Calculated properties

Compound; Symmetry; System; Functional; Remark; Result
stannic selenide (SnSe2); R-3m, No. 166; 2D slab, 3 layers; rVV10; -; cleavage energy Ecl 0.36 J m⁻²
GaRhLa2 (010); P21/m, No. 11; 5.9 Å film; PET-OMAD-S (machine-learned potential); -; E_surf 0.85 J m⁻²
PtTeCl2; -; neutral Te on the Pt site in a sheet, 32-atom cell; DFT (PBEsol); -; ionization potential (IP) 6.82 eV
NaAlP2S6; Fdd2; neutral S vacancy (site 2 of 3), 40-atom cell; r2SCAN meta-GGA; -; maximum host-atom displacement 0.363 angstrom
AgSr2LiO4; P4/mmm, No. 123; neutral Sr-site vacancy, 32-atom cell; r2SCAN meta-GGA; -; "total magnetic moment per cell 2 μ_B; largest local spin magnetic moment μ_spin 0.147 μ_B"
SnTi5 (100); Cmmm, No. 65; 4.0 Å film; HSE06 hybrid DFT; doubtful: it includes the strain energy of another functional's geometry; E_surf 1.76 J m⁻²
L12 TiIr3; Pm-3m; Hf substituting for Ti, 1 in 8; DFT (PBEsol); -; substitution energy -0.06 eV
Sc3SiN (100); P4/mbm, No. 127; 12.1 Å film; r2SCAN meta-GGA; -; "⟨dNN⟩ 2.281 angstrom; distance between the top and bottom atomic planes of the slab 11.41 angstrom; minimum interatomic distance 2.041 angstrom"
chalcopyrite-type CuPN2; -; Hf-for-Cu substitution, 1 in 10; r2SCAN meta-GGA; -; "calculated max. energy gap near EF 1.270 eV; calculated energy separation between the highest filled and lowest empty states 0.000 eV"
AlSc4YN6; Pm, No. 6; -; HSE06 hybrid DFT; -; "calculated max. energy gap near EF 1.209 eV; calculated energy separation between the highest filled and lowest empty states 1.209 eV"
NiLaO6I (11-20); P312, No. 149; 7.8 Å film; r2SCAN+rVV10; -; CBM depth below vacuum 5.10 eV
YAB (Al3YB4O12); -; Ge-for-B substitution (site 1 of 2), 1 in 8; r2SCAN meta-GGA; -; total magnetic moment per cell 1 μ_B
BiSb5Se3Te6; P3m1, No. 156; neutral Bi on the Se site (next to 6 Sb), 45-atom cell; rev-vdW-DF2; doubtful; "total magnetic moment per cell 0.424 μ_B; largest local spin magnetic moment μ_spin 0.049 μ_B"
RhNi3; P63/mmc; (10-10) surface, 8.8 Å film; r2SCAN meta-GGA; -; E_surf 2.16 J m⁻²
FeZr6Si2; P31m, No. 157; neutral Zr-site vacancy (14-fold site), 27-atom cell, from the pure elements; optPBE-vdW; doubtful: it includes the strain energy of another functional's geometry; defect formation enthalpy ΔHf 2.54 eV
Co2RhIrZr4; Amm2, No. 38; -; r2SCAN meta-GGA; -; "ρ 9.336 g/cc; ⟨dNN⟩ 2.708 angstrom; unit-cell edge length a 4.259 angstrom; b lattice parameter 3.324 angstrom; lattice constant c 19.55 angstrom; average distance between Ir and its 11 nearest neighbours 2.902 angstrom"
InSrBa; -; (110) thin film, about 14 Å thick, with Ca for the outermost Ba; r2SCAN meta-GGA; -; calculated band gap 0.00 eV
In2Ti6O (111); Fm-3m, No. 225; 14.3 Å film; r2SCAN+rVV10; -; vacuum work function 4.50 eV
ordered Sn0.25Ge0.75 (100); C2, No. 5; 4.2 Å film, hydrogen-capped; r2SCAN meta-GGA; -; ionization potential (IP) 5.04 eV
PtMn3S8; R-3m, No. 166; -; SevenNet-l3i5 (machine-learned potential); doubtful: it includes the strain energy of another functional's geometry; heat of formation -0.48 eV/atom
BiSO3F (010); P21/m, No. 11; 7.1 Å film; DFT-LDA; -; ionization potential (IP) 6.28 eV
Ti2Co5Cu; I4/mmm; -; MACE-MPA-0 (machine-learned potential); -; V/N 11.8 Å³ per atom
CrHf2N3 (001); I4/mmm, No. 139; 19.7 Å film; MS-B86bl; doubtful: it includes the strain energy of another functional's geometry; E_surf 0.93 J m⁻²
PbBrI; Pnma; (001) surface, 10.6 Å film; HSE06 hybrid DFT; -; CBM depth below vacuum 3.97 eV
V2Si2O7; Fd-3m, No. 227; S-for-O substitution (next to 4 V), 1 in 28; DFT (PBEsol); -; substitution energy 4.67 eV
Rh2CoAl; -; (11-20) film, about 8 Å thick; DFT (PBEsol); -; "D(E) averaged from about 0.2 eV below to about 0.2 eV above EF 1.230 states/eV per atom; spin polarisation in the vicinity of the Fermi level -13.95 %; largest local spin magnetic moment μ_spin 1.484 μ_B"
Cs3RbCd2Pb2; Pm; -; HSE12s; -; calculated band gap 0.49 eV
V2Sn3Te10; C2/m; -; HSE06 hybrid DFT; -; net magnetic moment μ 0.18 μB/atom
AuAlS2; P2/c; -; PET-OMAD-S (machine-learned potential); -; V/N 18.4 Å³ per atom
RuRh2Pt6; C2/m; neutral Pt vacancy (next to 6 Pt, 5 Rh and 1 Ru), 36-atom cell, from the pure elements; PET-OMAD-S (machine-learned potential); -; defect formation enthalpy ΔHf 1.48 eV
Rh3ScSi7; R-3c, No. 167; -; DFT (PBEsol); -; D(E) averaged from about 0.4 eV below to about 0.4 eV above EF 0.220 states/eV per atom
MoW2Ta3 (11-20); P3m1, No. 156; 6.8 Å film; rev-vdW-DF2; -; vacuum work function 5.07 eV